Computed values

[r²SCAN+rVV10] amorphous GeSe, reaction Ge-Ge + H2 → Ge-H + H-Ge of one molecule with one Ge-Ge bond, at one 2.65 Å bond picked for a low transition state, with the attacked Ge bonded to 2 Se and 2 Ge, and the leaving Ge to 2 Se and 2 Ge at angles of 92°, 114° and 116° to the bond, with the molecule beside it, before it reacts (remark: a learned potential made the glass): distance of the leaving Ge from the Ge under attack = 2.63 Å, Ge–H distance (attacked atom to the molecule's attacking atom) = 2.77 Å, r(attacking H···transferred H) = 0.75 Å, internuclear distance r from the migrating H to the leaving-group Ge = 3.02 Å